Simulation summary

At the mBJ level, SnGe2SiO8 (Pmmm) (under biaxial strain of +1.5% in the (001) plane) shows a calculated energy band gap of 2.7 eV.